Calculated properties

Al$_{2}$GaPN$_{2}$ (C2); DFT-PBEsol; calculated VBM–CBM gap 0.00 eV
tungsten molybdenum selenide WMo$_{2}$Se$_{6}$ (Cm), freestanding sheet, 1 layer; r²SCAN+D3(BJ); calculated VBM–CBM gap 1.59 eV
cadmium zinc oxide CdZn$_{2}$O$_{3}$ (I-4m2), (100) surface plane, 6.6 Å film; r²SCAN+D4; calculated VBM–CBM gap 1.10 eV
Ag$_{2}$TeI$_{4}$ (I4/m), (100) surface plane, 12.0 Å film; DFT-HSE06; calculated VBM–CBM gap 1.92 eV
Rh-Cu compound Rh$_{5}$Cu (P4/mmm), (101) surface plane, 10.4 Å film; MS-PBEl; calculated VBM–CBM gap 0.00 eV
Ba2GeO2S2 (P21/m), (010) surface, 12.2 Å film; DFT-PBEsol; calculated VBM–CBM gap 2.99 eV
Li$_{2}$Ba$_{2}$SbBi (P-6m2); DFT-PBEsol; calculated VBM–CBM gap 0.51 eV
silver indium selenide AgInSe$_{2}$, (11-20) slab, about 9 Å thick (on the ordered crystal's own axes), with Te for the outermost Se; HISS; calculated VBM–CBM gap 1.73 eV
hafnium titanium nitride Hf$_{3}$TiN (Amm2); DFT-PBEsol (remark: doubtful: it relaxed to a cell whose proportions differ from the given one's by over 8%); calculated VBM–CBM gap 0.00 eV
Pb$_{3}$SnSe$_{2}$Te$_{2}$ (Cm), (010) surface plane, 6.6 Å film; DFT-HSE06; calculated VBM–CBM gap 0.88 eV
Zn8SeTe7 (Pmm2); DFT (LDA); calculated VBM–CBM gap 0.98 eV
Sr-Mg-Pd compound SrMgPd$_{2}$ (R-3m), (11-20) surface plane, 4.5 Å film; vdW-DF-C09; calculated VBM–CBM gap 0.00 eV
MnFe4 (R-3m), (0001) surface, 4.0 Å film; DFT-HSE06; calculated VBM–CBM gap 0.00 eV
nickel germanide Ni$_{3}$Ge, (100) slab, about 9 Å thick; DFT-PBEsol; calculated VBM–CBM gap 0.00 eV
potassium manganate(VII) (Pnma), (001) surface plane, 11.1 Å thick film; HISS; calculated VBM–CBM gap 3.94 eV
Ta$_{2}$NbSe$_{6}$H$_{3}$ (Cm); HISS; calculated VBM–CBM gap 2.48 eV